trigonal Ca2Al2Se5 in P-3m1, neutral Se-site vacancy (6-fold site), 36-site supercell by LDA => total spin magnetic moment of the cell 0.007 μB, largest single-site spin moment (m_max) 0.000 μB
cubic Mn2CoSn in F-43m, Cr at the Mn position (next to 4 Mn and 4 Sn), 1 in every 16 substituted by PBEsol (remark: doubtful: a reported test of magnetic order or of stability may not show what is said of it) => total spin magnetic moment of the cell 22.86 μB
orthorhombic lanthanum orthotantalate (LaTaO4) in Cmc21, Te at the Ta position, 1 in every 4 substituted by optB88-vdW => total spin magnetic moment of the cell 0.995 μB, largest single-site spin moment (m_max) 0.208 μB
rhombohedral MgMoF6 in R-3, Ta at the Mo position, 1 in every 4 substituted by TM => total spin magnetic moment of the cell 7 μB, largest single-site spin moment (m_max) 1.981 μB
Ba2BiNbO6 in C2/c, Zr substituting for Bi, 1 in 4 by r2SCAN => total spin magnetic moment of the cell 1 μB, largest single-site spin moment (m_max) 0.383 μB
LiSc2RuO6 in P21/c, neutral Ru vacancy, 40-atom cell by r2SCAN (remark: not the ground state) => total spin magnetic moment of the cell 4 μB, largest single-site spin moment (m_max) 1.212 μB
wurtzite BeO in P63mc, P substituting for O, 2.78% P by TPSS => total spin magnetic moment of the cell 0.999 μB, largest single-site spin moment (m_max) 0.330 μB
tetragonal BaSc2O4 in I41/amd, Br at the O position, 1 in every 16 substituted by LDA => total spin magnetic moment of the cell 0.960 μB, largest single-site spin moment (m_max) 0.245 μB